Task: estimate the LDA result for the (100) surface plane of TiSnO4 [I-4m2] (5.7 Å film).
Answer: mean nearest-neighbour (NN) spacing 1.903 Å, distance between the top and bottom atomic planes of the slab 5.050 Å and shortest interatomic contact 1.759 Å